Formula, Space group, Functional, Theoretical band gap [eV]
Sr3InO, "P63/mmc, No. 194", WC, 0.0